Calculations on the bcc W(110) / 7 atomic planes of N-terminated rock-salt TiN(111) / fcc Cu(111) junction (listed from the bottom up, matched at 10:9:12 surface cells, strained by up to 2.2%, each crystal's close-packed rows turned from the last one's by 0° then 29°) with LAK + Landauer transport (remark: the same calculation in r2SCAN missed its lab check on sharp joins of pure metals; an idealized interface) yield an areal resistance of 12.4 fΩ m², an average reflection probability R for electrons incident from the lower W side of 90.1 %, a 1 − T̄ for electrons incident from the upper Cu (T̄ = mean transmission probability) of 93.4 % and a Landauer conductance per unit area of 0.07368 ×10¹⁵ S/m².
With LAK + Landauer transport, we obtain for the [1-10]-tilt symmetric (115) grain boundary in MoSi2 (C11b structure) (remark: the same calculation in r2SCAN missed its lab check on pure metals' clean boundaries; sensitive to the cell, as the crystal has few channels) an areal resistance of 10.5 fΩ m², a mean electron reflection probability of 55.7 % and a Landauer conductance per unit area of 0.05290 ×10¹⁵ S/m².